DFT results

Crystal & Symmetry & Method & Result \\
\hline
K4Mg3VF12 & Im-3m & r²SCAN+U & 11 component of the elastic stiffness tensor in Voigt notation 156 GPa; 12 component of the elastic stiffness tensor in Voigt notation 39.0 GPa; 44 component of the elastic stiffness tensor in Voigt notation 41.1 GPa \\
AgNiSbS3 & P212121 & DFT-r2SCAN & 44 component of the elastic stiffness tensor in Voigt notation 8.9 GPa; 55 component of the elastic stiffness tensor in Voigt notation 8.8 GPa; 66 component of the elastic stiffness tensor in Voigt notation 12.4 GPa \\
EuZn2As2 & P-3m1, No. 164 & DFT-r2SCAN & 11 component of the elastic stiffness tensor in Voigt notation 126 GPa; 12 component of the elastic stiffness tensor in Voigt notation 33.6 GPa; 13 component of the elastic stiffness tensor in Voigt notation 36.2 GPa; 33 component of the elastic stiffness tensor in Voigt notation 105 GPa; 44 component of the elastic stiffness tensor in Voigt notation 32.9 GPa; 14 component of the elastic stiffness tensor in Voigt notation 8.9 GPa \\
rhombohedral CuRh$_2$Sr$_3$ & #167 & DFT-r2SCAN & 11 component of the elastic stiffness tensor in Voigt notation 73.0 GPa; 12 component of the elastic stiffness tensor in Voigt notation 27.6 GPa; 13 component of the elastic stiffness tensor in Voigt notation 34.0 GPa; 33 component of the elastic stiffness tensor in Voigt notation 121 GPa; 44 component of the elastic stiffness tensor in Voigt notation 17.4 GPa; 14 component of the elastic stiffness tensor in Voigt notation 0.0 GPa \\